First-principles data

Task: estimate the optB88-vdW result for FeO [P4$_{2}$/mmc] (remark: not the ground state).
Answer: calculated energy band gap 0.0 eV